[r2SCAN meta-GGA] amorphous InGaZnO4 quenched at 270 K/ps, O atom (bonded to 1 In, 2 Ga and 1 Zn; 3.44 Å from the defect) at an O vacancy (charge +2; the missing O was bonded to 2 In and 2 Zn; nearest metals Zn at 1.6 Å, Zn at 1.9 Å, In at 2.5 Å, In at 2.6 Å and Ga at 3.0 Å) (remark: not checked against measurements; a learned potential made the glass; includes a lasting rearrangement of the glass; without the cell's charged background, about 0.2 eV higher per unit of positive charge; with the core hole its sign may differ): O 1s BE shift (initial state only) vs. mean O BE of the defect-free film = 0.26 eV, O 1s BE shift (initial state only, same atom, defective minus pristine) = -0.31 eV